When Y2Ag2Te3S [Cm] is calculated with DFT-r2SCAN (remark: signs depend on the cell's orientation), the d11 (SHG) is -73.3 pm/V, the d33 (SHG) is 64.6 pm/V, the d12 (SHG) is -24.4 pm/V, the d32 (SHG) is 18.9 pm/V, the d13 (SHG) is 14.5 pm/V and the d31 (SHG) is 11.3 pm/V.
We ran DFT-r2SCAN on Ag2Al2Te3S [C2] (remark: signs depend on the cell's orientation) and found that its d23 (SHG) is 22.5 pm/V, its d14 (SHG) is 19.9 pm/V, its d16 (SHG) is -14.7 pm/V and its d22 (SHG) is 6.89 pm/V.
We ran DFT-r2SCAN on 2H ε-gallium(II) selenide (remark: signs depend on the cell's orientation) and found that its d22 (SHG) is -30.5 pm/V.
We ran DFT-r2SCAN on PtSi3P2 [P1] (remark: signs depend on the cell's orientation) and found that its d31 (SHG) is 6.77 pm/V, its d22 (SHG) is 5.03 pm/V, its d13 (SHG) is -2.17 pm/V and its d23 (SHG) is -2.12 pm/V.
We ran DFT-r2SCAN on GeNb(PO4)3 [R3c] (remark: signs depend on the cell's orientation) and found that its d33 (SHG) is -3.02 pm/V, its d22 (SHG) is 1.76 pm/V and its d31 (SHG) is 1.54 pm/V.
When Ag2SiS3 [Cc] is calculated with DFT-r2SCAN (remark: signs depend on the cell's orientation), the d12 (SHG) is 12.7 pm/V, the d32 (SHG) is -11.3 pm/V, the d11 (SHG) is -10.7 pm/V, the d33 (SHG) is -5.07 pm/V, the d13 (SHG) is 4.46 pm/V and the d31 (SHG) is -4.41 pm/V.
When ZnGa2SeS3 [P1] is calculated with DFT-r2SCAN (remark: signs depend on the cell's orientation), the d14 (SHG) is -19.8 pm/V, the d13 (SHG) is -2.60 pm/V, the d11 (SHG) is -2.27 pm/V, the d31 (SHG) is 1.48 pm/V, the d32 (SHG) is -1.10 pm/V and the d23 (SHG) is 0.83 pm/V.
We ran DFT-r2SCAN on Li3(N2H4)(BH4)3 [P21] (remark: signs depend on the cell's orientation) and found that its d16 (SHG) is -0.12 pm/V, its d23 (SHG) is -0.10 pm/V, its d14 (SHG) is 0.08 pm/V and its d22 (SHG) is 0.04 pm/V.
When CuSCN [P63mc] is calculated with DFT-r2SCAN (remark: signs depend on the cell's orientation), the d33 (SHG) is -37.7 pm/V and the d31 (SHG) is 6.50 pm/V.
When MgSnAsP [I212121] is calculated with DFT-r2SCAN (remark: signs depend on the cell's orientation), the d14 (SHG) is 74.7 pm/V.
We ran DFT-r2SCAN on HfZr3O8 [P1] (remark: signs depend on the cell's orientation) and found that its d14 (SHG) is 0.17 pm/V, its d12 (SHG) is 0.11 pm/V, its d32 (SHG) is 0.06 pm/V and its d13 (SHG) is 0.05 pm/V.
When Y4Al4O11 [P1] is calculated with DFT-r2SCAN (remark: signs depend on the cell's orientation), the d32 (SHG) is 4.33 pm/V, the d16 (SHG) is 3.50 pm/V, the d14 (SHG) is 2.92 pm/V, the d33 (SHG) is -2.72 pm/V, the d12 (SHG) is 2.17 pm/V and the d22 (SHG) is -2.01 pm/V.
We ran DFT-r2SCAN on Ag2AlBO4 [I-4] (remark: signs depend on the cell's orientation) and found that its d14 (SHG) is -4.90 pm/V and its d31 (SHG) is 1.01 pm/V.
When CuAlP2Se6 [R3] is calculated with DFT-r2SCAN (remark: signs depend on the cell's orientation), the d22 (SHG) is -35.0 pm/V, the d33 (SHG) is -5.96 pm/V, the d31 (SHG) is 3.58 pm/V and the d11 (SHG) is 1.00 pm/V.
We ran DFT-r2SCAN on ZnSO4 (anhydrous zinc sulfate) [F-43m] (remark: signs depend on the cell's orientation) and found that its d14 (SHG) is -0.05 pm/V.
We ran DFT-r2SCAN on CdS (cadmium(II) sulfide) [R3m] (remark: signs depend on the cell's orientation) and found that its d33 (SHG) is 14.8 pm/V, its d31 (SHG) is -7.69 pm/V and its d22 (SHG) is -6.20 pm/V.
When Ag2MgSnS4 [P-42m] is calculated with DFT-r2SCAN (remark: signs depend on the cell's orientation), the d14 (SHG) is 4.89 pm/V.
When alpha-Bi2O2(SeO3) is calculated with DFT-r2SCAN (remark: signs depend on the cell's orientation), the d32 (SHG) is 1.66 pm/V, the d31 (SHG) is -0.99 pm/V and the d33 (SHG) is 0.87 pm/V.
When Sr5W3O14 [Cc] is calculated with DFT-r2SCAN (remark: signs depend on the cell's orientation), the d11 (SHG) is 1.30 pm/V, the d12 (SHG) is 0.63 pm/V, the d13 (SHG) is 0.22 pm/V, the d32 (SHG) is 0.03 pm/V, the d31 (SHG) is 0.03 pm/V and the d33 (SHG) is 0.01 pm/V.
We ran DFT-r2SCAN on ZrNb(PO4)3 [R3c] (remark: signs depend on the cell's orientation) and found that its d33 (SHG) is -2.48 pm/V, its d22 (SHG) is 1.33 pm/V and its d31 (SHG) is 0.80 pm/V.
When C8H10K4O13 [C2] is calculated with DFT-r2SCAN (remark: signs depend on the cell's orientation), the d14 (SHG) is -0.19 pm/V, the d22 (SHG) is 0.13 pm/V, the d16 (SHG) is -0.06 pm/V and the d23 (SHG) is 0.01 pm/V.
We ran DFT-r2SCAN on CuBC4N4 [P-43m] (remark: signs depend on the cell's orientation) and found that its d14 (SHG) is -20.3 pm/V.
We ran DFT-r2SCAN on MgInAlTe4 [I-4] (remark: signs depend on the cell's orientation) and found that its d14 (SHG) is 49.2 pm/V and its d31 (SHG) is -17.0 pm/V.
When NbO2F (niobium dioxyfluoride) [Ima2] is calculated with DFT-r2SCAN (remark: signs depend on the cell's orientation), the d33 (SHG) is 35.3 pm/V, the d32 (SHG) is 5.82 pm/V and the d31 (SHG) is 5.48 pm/V.